Computed values

orthorhombic Ti₃GaN in Cmcm; hybrid DFT (HSE06); calculated energy gap 0.00 eV
rhombohedral NaSc₃Se₄ in R-3m; r²SCAN+rVV10; calculated energy gap 0.00 eV
hexagonal Dy₃Hg₅In in P6₃/mcm; DFT (r2SCAN) (remark: 4f levels left out); calculated energy gap 0.00 eV
Gd7ScMo12O48 in Cm; hybrid DFT (HSE06); calculated energy gap 4.93 eV
Cu2HgSiSe3S in Cm; hybrid DFT (HSE06); calculated energy gap 1.14 eV
rhombohedral Ti₅N₄ in R-3m; hybrid DFT (HSE06); calculated energy gap 0.00 eV
trigonal HgSb₂O₆ in P-31m; hybrid DFT (HSE06); calculated energy gap 2.15 eV
ZrBr2Cl2 in P2/c; hybrid DFT (HSE06); calculated energy gap 4.05 eV
rhombohedral KHoO₂ in R-3m; an optimally tuned hybrid (remark: 4f levels left out); calculated energy gap 6.65 eV
tetragonal Ti₄NbN₄ in I4/m; DFT (r2SCAN); calculated energy gap 0.00 eV
triclinic ordered Mg₂Zr₀.₅Ti₂.₅O₈ in P1; hybrid DFT (HSE06); calculated energy gap 4.58 eV
orthorhombic Y₃Cu₉Al₂ in Immm; r²SCAN+rVV10; calculated energy gap 0.00 eV
tetragonal MgAl₂Te₄ in I-4; hybrid DFT (HSE06); calculated energy gap 2.94 eV
Sc2MgHf in P4/mmm; DFT (r2SCAN); calculated energy gap 0.00 eV
rhombohedral La₂N in R-3m, spin polarization neglected; DFT (r2SCAN); calculated energy gap 0.00 eV
monoclinic AuGe₂Si₂₁O₄₈ in C2; hybrid DFT (HSE06); calculated energy gap 1.21 eV
tetragonal Ag₈Mg₁₆Al₇AsTe₃₂ in I-42m; HSEsol; calculated energy gap 1.93 eV
monoclinic barium bismuthate in C2/m; r²SCANh; calculated energy gap 0.88 eV
tetragonal KMgP in P4/nmm; hybrid DFT (HSE06); calculated energy gap 2.50 eV
Ag2HgSiTe2Se2 in C2; hybrid DFT (HSE06); calculated energy gap 1.01 eV
monoclinic Be₁₆Si₁₆BiAs₃₁ in C2; HSEsol; calculated energy gap 1.41 eV
monoclinic Mg₈Hg₇SnO₁₆ in C2/m, start: HSE06; GW (G0W0@HSE06); calculated energy gap 1.07 eV
cubic MgCuIn in F-43m; r²SCAN+rVV10; calculated energy gap 0.00 eV
trigonal MgBe₄Te₅ in P3m1; r²SCAN+rVV10; calculated energy gap 2.08 eV